{"compound": "surface of dried amorphous SiO2, with exposed Si atoms under strain and 1.4 free OH per square nanometre", "system": "O atom (bonded to C and Hf, and to Si of the surface) of intact adsorbed Hf(MeCp)2Me(OMe), θ = 0.69 nm⁻²", "method": "PBEsol ΔSCF on r2SCAN+rVV10 geometries", "remark": "its lab check passed, but had no case like this; one small patch, and a learned potential made the glass; the surface is metastable, as it has a lower form", "BE(O 1s) relative to E_vac of the surface prior to adsorption (single-line experimental calibration) [eV]": 538.44, "O 1s binding energy shift relative to the substrate peak [eV]": 0.27}